{"formula": "P42/nmc HfO2(101) on Fm-3m ZrO2(111)", "xc": "r2SCAN+rVV10", "work of separation [J/m²]": 2.88, "shortest distance across [Å]": 2.07, "interface dipole [eV]": 0.126}
{"formula": "As2Te3(001)/Sr2GeSe4(010) interface", "xc": "r2SCAN+rVV10", "work of separation [J/m²]": 0.390, "shortest distance across [Å]": 2.62, "interface dipole [eV]": 0.957}
{"formula": "TaIr3(111)/CoSi2(111) interface, fit 2", "xc": "r2SCAN+rVV10", "work of separation [J/m²]": 4.38, "shortest distance across [Å]": 2.32, "contact potential [eV]": 0.0284}
{"formula": "P63/m Nb3Te4(10-10) on Fm-3m TiC(100)", "xc": "r2SCAN+rVV10", "work of separation [J/m²]": 1.32, "shortest distance across [Å]": 2.11, "contact potential [eV]": -0.944}
{"formula": "P-6m2 MoP(10-11) on Pmn21 Cu2CdSiSe4(110)", "xc": "r2SCAN+rVV10", "remark": "this method failed a lab check: work of separation", "work of separation [J/m²]": 1.42}
{"formula": "YSe(100)/hexagonal NbN(10-10) interface", "xc": "r2SCAN+rVV10", "work of separation [J/m²]": 2.10, "shortest distance across [Å]": 2.46, "contact potential [eV]": -2.92}
{"formula": "GaAs(110)/AgGaS2(101) interface", "xc": "r2SCAN+rVV10", "work of separation [J/m²]": 0.649, "shortest distance across [Å]": 2.29, "interface dipole [eV]": -0.500}
{"formula": "AgMg(110) coating on tetragonal zirconia-structured ZrO2(001)", "xc": "r2SCAN+rVV10", "remark": "this method failed a lab check: a work of adhesion's change between two substrates", "work of separation [J/m²]": 0.960, "work of adhesion (at most twice the metal's surface energy) [J/m²]": 0.956, "contact angle [degrees]": 97.0}
{"formula": "ScB12(110)/BiI3(01-12) interface", "xc": "r2SCAN+rVV10", "remark": "this method failed a lab check: work of separation", "work of separation [J/m²]": 1.09}
{"formula": "ScAl3C3(10-10)/MoSe2(0001) interface, fit 2", "xc": "r2SCAN+rVV10", "work of separation [J/m²]": 0.422, "shortest distance across [Å]": 2.63, "interface dipole [eV]": -0.123}
{"formula": "Ca3PN(100)/BaHCl(001) interface", "xc": "r2SCAN+rVV10", "work of separation [J/m²]": 0.575, "shortest distance across [Å]": 2.67, "interface dipole [eV]": -0.453}
{"formula": "perovskite CaSnO3(010)/Sr2ZnN2(001) interface", "xc": "r2SCAN+rVV10", "work of separation [J/m²]": 2.80, "shortest distance across [Å]": 2.22, "interface dipole [eV]": 3.38}
{"formula": "Ag(111)/tetragonal MoO2(101) interface", "xc": "r2SCAN+rVV10", "work of separation [J/m²]": 1.33, "shortest distance across [Å]": 2.46}
{"formula": "ThCu2P2(0001)/InP(111)B interface", "xc": "r2SCAN+rVV10", "work of separation [J/m²]": 1.29, "shortest distance across [Å]": 2.32, "interface dipole [eV]": 0.335}
{"formula": "InBr(010)/TiO2(100) (P42/mnm) interface", "xc": "r2SCAN+rVV10", "work of separation [J/m²]": 0.299, "shortest distance across [Å]": 2.86, "interface dipole [eV]": -0.796}
{"formula": "Ba2SnO4(001)/SrSe(100) interface", "xc": "r2SCAN+rVV10", "work of separation [J/m²]": 0.381, "shortest distance across [Å]": 2.52, "interface dipole [eV]": -1.09}